1. dimerized Si0.5Ge0.5(100)-(2×1) with all dimer atoms singly capped by fluorine, etch step (*Si)2SiF2 + HF(g) → (*Si)SiF3 + *SiH (HF breaking the Si-Si back bond; once the site has reacted with 1 F2), scission of the 2.34 Å bond at the Si center initially coordinated by F (1.59 Å), F (1.59 Å), Si (2.33 Å) and Si (2.34 Å), 1.22 nm² cell: transition-state theory on HSE06-D3(BJ)//r2SCAN+rVV10 with a ωB97M-V cluster correction (remark: r2SCAN+rVV10 missed its lab check on barriers; one random arrangement of the alloy) log10 of the reaction rate per free site in s⁻¹ from the gas phase at 1 Torr and 25 °C -18.0, log10 of the reaction rate per free site in s⁻¹ from the gas phase at 1 Torr and 250 °C -9.3, log10 of the reaction rate per free site in s⁻¹ from the gas phase at 1 Torr and 600 °C -4.5, base-10 logarithm of the first-order rate constant in s⁻¹ for reaction of the adsorbed reactant at 25 °C -14.8, base-10 logarithm of the first-order rate constant in s⁻¹ for reaction of the adsorbed reactant at 250 °C -3.4, base-10 logarithm of the first-order rate constant in s⁻¹ for reaction of the adsorbed reactant at 600 °C 2.7
2. 4H-silicon carbide, substitutional Ag on the C site, 4H, hex. C site, net charge +3, 1E+20 defects/cc, excl. free-carrier scattering, orientation avg.: HSE06 (partly with r2SCAN force constants) + T-matrix and Boltzmann transport (remark: the same calculation in r2SCAN missed its lab check on dopants that give free carriers; from a small supercell, whose images affect the defect strongly) lattice thermal conductivity κ_L at room temperature in the mass-only approximation for defect scattering 172 W/m-K
3. α-quartz silicon dioxide, substitutional Cu on the Si site, q = +1, S = 2, approximate C2 symmetry: PBEsol on HSE06 geometries (remark: a lower, rearranged state exists) total net spin on copper atoms 0.99 electrons, total net spin on oxygen atoms 3.01 electrons, total net spin on silicon atoms 0.00 electrons
4. fluorinated β-Ga2O3(010), θ(F) = 11.6 nm⁻², ligand transfer F* + GaCl3 → Cl* + GaFCl2, which hands Cl to a top Ga atom (originally bonded to 3 F and 2 O), cell area 1.37 nm²: r2SCAN+rVV10 (remark: this method missed its lab check on barriers; a higher saddle may lie on the way; a lower path may exist; the ligand ends on another atom; the surface is metastable, as it has a lower form) E_a,overall (largest rise from any state to a later one, incl. desorption) 2.02 eV
5. CH2CO* fragmentation step giving CH2* + CO* on an Ru(10-11) slab: harmonic transition-state theory on r2SCAN+rVV10//rev-vdW-DF2 (remark: the same calculation in rev-vdW-DF2 missed its lab check on barriers; the saddle is mainly another motion than the bond's breaking) log10 k_fwd (s⁻¹) at 200 °C 4.8, log10 k_fwd (s⁻¹) at 300 °C 6.4, log10 k_fwd (s⁻¹) at 400 °C 7.5, lg(k_rev/s⁻¹) at 300 °C, site-normalised, unit coverages -0.8, log10 of the reaction probability per gas-surface collision at 300 °C 0.0
6. reaction CH2C(C)CH* → CH2CC* + CH* on Al-terminated RuAl(100) precovered with 1.9 tmm per nm², 1.07 nm² cell, tmm: trimethylenemethane: harmonic transition-state theory on RPBE//rev-vdW-DF2 (remark: the barrier may be far too high, as the path may not begin at the reactant's lowest pose) log10 k_fwd (s⁻¹) at 200 °C -2.4, log10 k_fwd (s⁻¹) at 300 °C 0.3, log10 k_fwd (s⁻¹) at 400 °C 2.3, lg(k_rev/s⁻¹) at 300 °C, site-normalised, unit coverages 0.6
7. diamond cubic silicon, N–C defect pair (N_{Si}–C_{i}), q = +1: r²SCAN (remark: such values missed their lab check; one k-point can split like atoms by about 0.3 eV; the frozen core may make Si's shifts 10 to 20% too large) initial-state Si 2p core-level shift ΔE_B with respect to the perfect crystal for the atom at 0.9 Å from the defect centre 1.98 eV, initial-state Si 2p core-level shift ΔE_B with respect to the perfect crystal for the atom at 2.5 Å from the defect centre 1.01 eV, average change in silicon 2p binding energy from its perfect-crystal value for 2 atoms 2.7 Å from the defect center (initial-state approximation) 1.03 eV, average change in silicon 2p binding energy from its perfect-crystal value for 2 atoms 3.0 Å from the defect center (initial-state approximation) 0.94 eV, initial-state Si 2p core-level shift ΔE_B with respect to the perfect crystal for the atom at 3.3 Å from the defect centre 0.60 eV, Si 2p BE(defective) − BE(pristine), initial state only, 2-atom mean for the lower-valued of 2 kinds of site at 3.8 Å from the defect centre 0.11 eV
8. gas-phase dissociative electron attachment e⁻ + Rh(MeCp)(C4H6) → Rh(MeCp)⁻ + 1,3-C4H6, ligand: butadiene: r2SCAN-D4//ωB97X-D3(BJ) (remark: not checked against measurements) reaction threshold energy from thermochemistry at 0 K 2.80 eV
9. HfO2:La (Pca2₁, 6.25% cation-site substitution, 1.56% of O sites vacant for charge balance), film orientation (111), biaxial strain +2%, alloy model: one Hf30La2O63 SQS, domain state: single, tensor axes: 1 = long axis, 3 = P direction from the fluorite reference: r2SCAN+rVV10 (remark: not checked against measurements) stiffness coefficient C44 82 GPa, stiffness coefficient C55 62 GPa, stiffness coefficient C66 101 GPa
10. substrate-free HfO2 film 8 cation layers thick, cut parallel to the (001) plane of the tetragonal P42/nmc crystal, Miller indices refer to a 3.6 × 3.6 × 5.2 Å cell, 2 O per 25 Å² cell on each surface replaced by 2 F each: r2SCAN+rVV10 (remark: not checked against measurements; the film left that phase as it relaxed, and what it became depends on the search) surface excess energy per unit area, averaged over the top and bottom surfaces and referenced to the crystal and free HF and H2O at 0 K -1.286 J m-2, total energy referenced to the monoclinic (P21/c) bulk crystal and isolated HF and H2O at T = 0 K -127.3 meV per cation, reaction energy ΔE_r of the pristine film with HF, releasing H2O, per O replaced by 2 F (negative if favourable) -2.430 eV, magnitude of the vacuum-level step across the film 0.00 eV
11. gas-phase dissociation ZnMe(OAc)⁻ → ZnMe⁻ + OAc: ωB97M-V//ωB97X-D3(BJ) (remark: not checked against measurements; the ion is at best metastable) fragmentation energy at 0 K 3.76 eV
12. single substitutional C impurity in the surface plane of Mo(110), C moves off-site on relaxation: BEEF-vdW on rescaled rev-vdW-DF2 geometries (remark: the same calculation in rev-vdW-DF2 missed its lab check on pure metals) E_sub (C from CH4(g) − 2 H2(g), Mo to Mo(s)) 2.30 eV, ΔE_seg (this site minus the equivalent site at 4.4 Å depth) -1.54 eV
13. polar orthorhombic (Pca21) HfO2 with N on 3.12% of the anion sites and compensating vacancies on 1.56% of the O sites, (001) film at +2% biaxial strain, Hf32O61N2 cell, single domain, axis 1 the long one and 3 along the polarization as counted from fluorite: r²SCAN (remark: not checked against measurements) 33 component of the piezoelectric stress tensor e -1.70 C m⁻², 31 component of the piezoelectric stress tensor e -3.05 C m⁻², 32 component of the piezoelectric stress tensor e -1.68 C m⁻², 15 component of the piezoelectric stress tensor e -0.58 C m⁻², 24 component of the piezoelectric stress tensor e 0.40 C m⁻²
14. wurtzite aluminum nitride (P6_3mc, hexagonal), aluminum–nitrogen divacancy (V_{Al}–V_{N}), charge +3, spin 3/2, about Cs symmetry, nucleus: Al with 4 N at 1.87 to 1.88 Å, 1.88 Å from the atom with the most spin: PBEsol on HSE06 geometries (remark: a state with opposed spins is lower; the ground state is unsure; the isotropic part lacks core polarization) a_iso(²⁷Al) -8.76 MHz, axial hyperfine coupling constant b of ²⁷Al with A∥ = a + 2b 0.38 MHz
15. low-density non-crystalline InGaZnO4 (mass density 4.75 g/cm³), O atom (bonded to 1 In and 2 Zn at 1.86 to 2.03 Å), pristine structure from quench run 4: HSE06 on r2SCAN geometries (remark: such values missed their lab check; a learned potential made the glass) electric quadrupole coupling constant C_Q of the O-17 nucleus 5.46 MHz
16. Pt(111) without adsorbates, one impact of a neutral 6.8 eV Xe atom, 45° off-normal incidence, aimed along a line 1.61 Å from one top-layer Pt atom and 1.20 Å from another, substrate temperature 0 K, depths relative to the highest substrate atom, negative above it: r2SCAN molecular dynamics (remark: one trajectory, not a mean) ΔE_pot at 108.4 fs 1.77 eV, ΔE_pot at 133.7 fs 1.79 eV, ΔE_pot at 187.5 fs 1.73 eV, ΔE_pot at 239.9 fs 1.52 eV, ΔE_pot at 316.7 fs 1.15 eV, ΔE_pot at 368.3 fs 0.64 eV